With r2SCAN with HSE06 band edges, we obtain for the interface between Nb₄N₅ and Ge(111) (remark: this method failed its lab check) an n-type barrier height of 0.59 eV and a p-type barrier height of 0.07 eV.
With r2SCAN+rVV10, we obtain for Cu₃Al(001) on TiC(100) a work of separation W_sep of 2.21 J m-2, a minimum atom–atom distance between film and substrate of 1.95 Å and a CPD of 0.25 eV.
Calculations on GaBO₃(101̄4) on Sr₄P₂O(001) with r2SCAN+rVV10 yield a work of separation W_sep of 1.02 J m-2, a minimum atom–atom distance between film and substrate of 2.28 Å and an interfacial dipole of 0.42 eV.
Calculations on Bi in place of Ge at the interface of GaAs on Ge(110) (1.46×10¹⁴ per cm²) with HSE06 yield an energy change on moving the impurity from bulk germanium to the interface of -0.02 eV.
Calculations on TaPd2 on GaSb(110) with r2SCAN yield an interfacial energy per unit area (γ_int) of 0.28 J m-2.
Calculations on a film of ZrRu(100) on hexagonal MoS₂(0001) with r2SCAN+rVV10 with HSE06 band edges (remark: this method failed a lab check: a barrier's change between two metals on one substrate) yield an n-type barrier height of 0.55 eV and a p-type barrier height of 0.90 eV.
Calculations on the interface between Eu and β-Ga₂O₃(001) with r2SCAN yield an interfacial energy per unit area (γ_int) of -4.46 J m-2.
Calculations on the NaTaO₃(001)/Ta(110) interface with r2SCAN+rVV10 with HSE06 band edges yield an n-type barrier height of 0.07 eV.
With r2SCAN with HSE06 band edges, we obtain for the interface between YIn₃ and GaN(0001̄) (remark: this method failed its lab check) an n-type barrier height of 0.44 eV and a p-type barrier height of 2.71 eV.
With r2SCAN, we obtain for a-SiO₂/largely crystalline HfO₂ with a layer of (Mo,In)Ox, Mo:In = 75:25 (remark: a learned potential made the glass) a ΔVT of -0.289 V, an added thickness of 4.026 Å and a per-cation energy referenced to the corresponding crystalline oxide of -0.052 eV.
Calculations on As₂S₃(010) on SrSe(100) with r2SCAN+rVV10 yield a work of separation W_sep of 0.42 J m-2, a minimum atom–atom distance between film and substrate of 3.05 Å and an interfacial dipole of 0.52 eV.
Calculations on the β-Ga0.75Al1.25O3/β-Ga1.5Al0.5O3 heterojunction on β-Ga1.5Al0.5O3(010) with a dielectric-dependent hybrid+SOC (remark: this method failed a lab check: barrier for holes) yield a valence band discontinuity ΔEv (positive if higher in β-Ga0.75Al1.25O3) of -0.119 eV.